First-principles data

transition-state theory on r2SCAN+rVV10 predicts that HfCl4 adsorbed on amorphous TiO2 surface with an OH density of 4.1 nm⁻² (supercell area of 1.46 nm²) (remark: not checked against measurements; one patch of a glass that a learned potential made) has an activation energy of non-dissociative desorption at 250 °C (Arrhenius) of 1.99 eV, a log10 of the pre-exponential factor for molecular desorption in s⁻¹ at 250 °C of 17.7, a log10 of the molecular desorption rate constant in s⁻¹ at 150 °C of -6.1, a log10 of the molecular desorption rate constant in s⁻¹ at 250 °C of -1.5, a log10 of the molecular desorption rate constant in s⁻¹ at 350 °C of 1.5 and a log10 of the molecular desorption rate constant in s⁻¹ at 450 °C of 3.7. optB88-vdW//r2SCAN+rVV10 gives the reaction [CH3O3S]* + MoO2Cl2 → Cl* + [CH3O3S]MoO2Cl at a full inhibitor layer of methanesulfonic acid (bound by MeSO3H + OH* → CH3SO3* + H2O; 3.6 per nm²) on amorphous Al2O3 with 7.2 OH per nm² (1.11 nm² cell) (remark: not checked against measurements; one patch of a glass that a learned potential made; the slab has a lower form) a net reaction energy with reactants and products at infinite separation of 1.00 eV. r2SCAN+rVV10 predicts that Mo(NtBu)2(NMe2)2 adsorbed on Ru(0001), with a full layer of H in fcc hollows (associative (non-dissociative) adsorption at 0.63 nm⁻²) (remark: at best metastable, as a reacted form is lower in r2SCAN+rVV10) has a minimum non-bonding separation of adsorbate H from surface Ru of 2.96 angstrom and a largest change in Mo-N bond length on adsorption of 0.031 angstrom. scalar-relativistic r2SCAN gives an isolated neutral N–Si atom pair (lowest-energy electronic state found) an energy of the HOMO with the atoms 0.1 Å apart of -2.50 eV, an energy of the HOMO with the atoms 0.125 Å apart of -2.44 eV, an energy of the HOMO with the atoms 0.2 Å apart of -2.03 eV, an energy of the HOMO with the atoms 0.25 Å apart of -3.62 eV, an energy of the HOMO with the atoms 0.3 Å apart of -4.07 eV and an energy of the HOMO with the atoms 0.35 Å apart of -3.84 eV.